Simulation summary

formula	symmetry	expt.	functional	result
NiV(BO3)2	R-3	-	r2SCAN+U	formation energy -2.32 eV/atom
Mg2Cd5Te2Se5	Imm2	-	HSE06 hybrid DFT	calculated band gap 1.70 eV
type-a KCuF3	-	-	constrained RPA (on PBEsol's bands without spin)	repulsion U in the frontier d bands by constrained RPA 8.1 eV; Hund's coupling J in the frontier d bands by constrained RPA 0.61 eV; ratio U/W of the frontier d bands by constrained RPA 3.17; ratio of the cost of moving an electron between two ions to its orbitals' spread by hopping 3.46
CoSO4	I-4	CoSO4 (β, Pnma): ordered moment 3.2 μB (powder, for Co, non-collinear antiferromagnetic state, low temperature, neutron diffraction)	r2SCAN+U	largest atomic moment 2.54 μB; magnetisation 0.00 T; lead of parallel spins over the best other order -1 meV per magnetic atom